At the PBEsol, of the electrons alone, at long wavelengths level, CuScOS [P4/nmm] shows an index of refraction (n) of 2.979 and a double refraction of 0.187.

At the DFT (r2SCAN) level, Ru2TeY2 [R-3m, no. 166] shows a net magnetization of 0.00 μ_B/atom.

At the r²SCAN+rVV10 level, CaCuP2Zn [P3m1, no. 156] shows a formation energy of -0.69 eV/atom.

At the scattering in proportion to the density of states in r²SCAN level, Cu2SiTe4Zn [Pmm2, no. 25] (temperature: 600, doping: 20) shows an n-type Seebeck coefficient S (n = 10²⁰ cm⁻³, T = 600 K, scattering rate ∝ DOS) of -49 uV/K and a p-type Seebeck coefficient S (10²⁰ cm⁻³, 600 K, DOS-proportional scattering) of -26 uV/K.

At the hybrid DFT (HSE06) level, Br4TeW [I4, no. 79] shows a theoretical minimum direct band gap of 1.87 eV.

According to r²SCAN+rVV10, GaInMgTe4 [I-4, no. 82] has a net magnetization of 0.00 μ_B/atom.

At the r²SCAN+rVV10 level, P2SrZn [I-4m2, no. 119] shows a net magnetization of 0.00 μ_B/atom.

At the r²SCAN+rVV10 level, PdTe6Th2 [Pm, no. 6] shows a formation energy of -1.01 eV/atom.